Calculated properties

compound; space group; method; spin magnetisation [T]
tetragonal (NH4)2V3O8; P4bm, #100; r2SCAN + spin-orbit coupling; 0.05